DFT results

crystal	symmetry	case	method	result
CoZnTe$_2$ (cobalt zinc telluride)	P$\bar{4}$m2	+3% biaxial strain in the (001) plane	PBEsol	lattice constant a 4.286 Å; lattice constant c 5.653 Å; density 6.067 g/cm³; mean distance to the nearest neighbour 2.538 Å; shortest distance from Zn to its first shell of neighbours 2.631 Å; longest distance from Zn to its first shell of neighbours 2.631 Å
Ag$_2$Li$_2$Ta$_3$NbO$_{12}$	R3	-	PBEsol	lattice constant a 5.340 Å; lattice constant c 27.73 Å; density 7.694 g/cm³; mean distance to the nearest neighbour 1.988 Å; shortest distance from Li to its first shell of neighbours 2.168 Å; longest distance from Li to its first shell of neighbours 2.263 Å